Simulation summary

[hybrid DFT (HSE06)] SiTeO5 (space group C2/c, monoclinic): calculated min. direct gap = 4.21 eV
[DFT (r2SCAN)] intermetallic Ca7Pt3 (space group P6_3mc, hexagonal): calculated band gap = 0.00 eV
[DFT (r2SCAN)] Zr30In5CBi18(01-12) (space group R-3m, rhombohedral): surface energy γ = 0.96 J m⁻²
[DFT (r2SCAN)] yttrium tungsten carbide (YWC2) (space group Pnma, orthorhombic): magnetic moment = 0.00 μ_B/atom
[DFT (r2SCAN)] intermetallic WNi6Sn (space group Pmm2, orthorhombic): magnetic moment = 0.00 μ_B/atom
[hybrid DFT (HSE06)] tantalum tungsten oxide (Ta2WO8) (space group Pma2, orthorhombic): calculated band gap = 3.51 eV
[DFT (r2SCAN)] lutetium cobalt silicide (LuCo2Si2) (space group I4/mmm, tetragonal): square root of the Fermi-surface average of v_F² = 5.02 10⁵ m/s, ωp (E ∥ a) = 3.58 eV, b-axis plasma energy ħω_p = 3.58 eV, plasma energy along the c direction = 5.17 eV
[DFT (r2SCAN)] Mo2GeC(10-11) (space group P6_3/mmc, hexagonal): surface energy γ = 1.61 J m⁻²
[DFT (r2SCAN)] ullmannite-type PdSbS: average volume per atom = 20.3 Å³ per atom
[r2SCAN+U] alpha-NaVO3: modulus of elasticity in shear = 21 GPa, Young's modulus = 52 GPa
[DFT (r2SCAN)] Zr2Rh3Ir3Au4 (space group P-3m1): magnetic moment = 0.00 μ_B/atom
[DFT (r2SCAN)] silver vanadium oxide (Ag11V12O36) (space group C2, monoclinic): bulk modulus K = 40 GPa